Computed values

GGA-PBE gives 4H-SiC(101̄0) (hydrogen-terminated film, 8.0 Å thick) a nucleus-to-nucleus film thickness excluding hydrogen atoms of 7.115 Å and a smallest separation between two non-hydrogen atoms of 1.883 Å. GGA-PBEsol gives the (11-20) surface of HfMoN2 in P-6m2 (8.8 Å film) an average distance from each atom to its closest neighbor of 2.105 Å, a slab thickness d between the centres of the outermost atoms of 7.495 Å and a minimum nearest-neighbour distance of 2.000 Å. MACE-MPA-0+D3(BJ) (machine-learned potential) gives Sn2GeSe6 in C2/m an arithmetic mean of the Voigt and Reuss shear moduli of 14.40 GPa, a VRH-averaged elastic modulus E of 36.56 GPa and a νH of 0.270. optB88-vdW predicts that a sheet of In2SeS in R3m (1 layer) (remark: doubtful) has a conduction band minimum below the vacuum level of 4.51 eV.